Simulation summary

4H-silicon carbide, Sc_Si–P_C, 4H polytype, charge +1, spin 1/2, on the quasi-cubic site of C and the quasi-cubic site of Si, about Cs symmetry, nucleus: Si with 4 C at 1.87 to 1.89 Å, 4.48 Å from the atom with the most spin, mean of 2 alike by PBEsol on HSE06 geometries (remark: the isotropic part lacks core polarization) -> isotropic ²⁹Si hyperfine coupling a -3.19 MHz, axial ²⁹Si hyperfine coupling b (A∥ = a + 2b) -2.04 MHz
monoclinic HfO2 in P21/c, Ca on Hf's site next to interstitial H, net spin 0 μB at charge +1 and 1 μB at charge 0, in a metastable form at charge 0 by DD-r2SCAN (remark: one charge is never the lowest (negative U); such values missed their lab check) -> vertical emission energy if radiative (electron capture at charge +1) 0.61 eV
cubic BAs in F-43m, interstitial Mo, neutral by PBEsol (partly with r2SCAN force constants) + T-matrix and Boltzmann transport (remark: the same calculation in r2SCAN missed its lab check; from a small supercell, whose images affect the defect strongly; the force constants are rough) -> lattice thermal conductivity at 300 K (1e17 defects/cm³) 1200 W/(m K), lattice thermal conductivity at 300 K (1e18 defects/cm³) 888 W/(m K), lattice thermal conductivity at 300 K (1e19 defects/cm³) 314 W/(m K), lattice thermal conductivity at 300 K (1e20 defects/cm³) 90.8 W/(m K)
amorphous Ga-Zn oxide (Ga:Zn = 1:1), O atom (neighbours Zn at 1.93 Å (which has 4 O), Ga at 1.95 Å (4 O), Zn at 2.07 Å (4 O), Zn at 2.16 Å (4 O)), defect-free, quenched sample 8, 1 eV broadening, energy scale calibrated to ZnO's measured peak by r2SCAN with a full core hole (remark: not checked against measurements; a learned potential made the glass) -> peak cross-section of the O K-edge absorption (the only peak) 1.42 Mb
a single Zn adatom at an A step (with a square microfacet) of Ir(111) by r2SCAN+rVV10 -> energy at the step's foot relative to the terrace -1.158 eV
amorphous Si3N4 functionalized with NH2 (4.3/nm²) and NH (4.3/nm²), etch step (*N)2SiF2 + HF(g) + H2O(g) → (*N)SiF3 + *NH + H2O(g) (HF breaking the Si-N back bond, with H2O as the proton's relay; once the site has reacted with 1 HF; the site also has a dative bond to *NH), at the Si that starts bonded to F at 1.64, F at 1.68, N at 1.86, N at 1.96 and N at 1.96 Å, whose 1.86 Å bond breaks, 1.16 nm² cell by r2SCAN+rVV10 (remark: includes the relief of any strain from the step before; its edge-sharing tetrahedra may be unusually reactive; one patch of a glass that a learned potential made; one site of one small amorphous model; other bonds change too; the surface is metastable, as it has a lower form) -> length of the new Si-F bond in the product 1.58 Å, length of the new N-H bond in the product 1.02 Å
H-terminated Ge(111) (one H per surface Ge atom), etch step (*Ge)SiH2Cl + H2O(g) → *GeH + SiH2Cl(OH)(g) (H2O breaking the last Si-Ge back bond), simulation cell of 1.25 nm² by r2SCAN+rVV10 (remark: its k-points omit Γ, so the gap may be too wide) -> lowest unoccupied level of the slab (after the step, with any gaseous product gone, relative to vacuum) -3.20 eV
a-In–Ga–Zn–O with cation ratio In:Ga:Zn = 1:1:2, O atom (bonded to 1 In, 1 Ga and 2 Zn at 1.86 to 2.32 Å), defect-free, melt-quenched sample 8 by HSE06 on r2SCAN geometries (remark: such values missed their lab check; a learned potential made the glass) -> quadrupole coupling C_Q of ¹⁷O 3.88 MHz
gaseous Zr(OMe)4(CO), name: carbonyltetramethoxozirconium by binary-encounter-Bethe (BEB) theory on G0W0 levels//ωB97X-D3(BJ) (remark: not checked against measurements) -> total electron-impact ionization cross section at 10 eV 0.0364 Å², total electron-impact ionization cross section at 12 eV 1.17 Å², total electron-impact ionization cross section at 15 eV 3.32 Å², total electron-impact ionization cross section at 20 eV 9.00 Å², total electron-impact ionization cross section at 30 eV 17.5 Å², total electron-impact ionization cross section at 50 eV 25.1 Å²
tantalum nitride in P-6m2, #187, Mg dissolved, rich limits from the elemental reference phases or the onset of spontaneous vacancy formation, neglecting secondary compound phases by PBEsol on r2SCAN geometries (remark: not checked against measurements) -> equilibrium activation energy of diffusion as an interstitial, from its most stable site (Ta-rich) 10.63 eV, equilibrium activation energy of diffusion as an interstitial, from its most stable site (N-rich) 13.30 eV
interstitial Be in amorphous TiN, starting positions at the largest voids, after relaxation, mean over sites by r²SCAN (remark: a learned potential made the glass) -> magnetic moment of Be (at rest) 0 μB, distance from Be to its nearest atom (at rest) 1.64 Å
tetragonal germanium dioxide, Y_Ge, spin state with total moment 2 μB for defect charge +1 and 1 μB for defect charge 0 by DD-r2SCAN (remark: such values missed their lab check) -> effective phonon energy (charge +1, along the +1/0 configuration coordinate) 35 meV, relaxation energy (charge 0, from the geometry of charge +1) 1.50 eV, Huang Rhys factor (charge 0, from the geometry of charge +1) 33, effective phonon energy (charge 0, along the +1/0 configuration coordinate) 39 meV, emission width at 0 K (electron capture at charge +1) 0.63 eV